Simulation summary

PET-OMAD-S (machine-learned potential) predicts that Ti<sub>6</sub>Bi<sub>2</sub>N in #164 has a formation energy of -0.6 eV/atom. r²SCAN gives Mn2Fe in C2/c (remark: doubtful: a missing or small moment may come from starting with too little spin, or none) a formation energy of 0.5 eV/atom.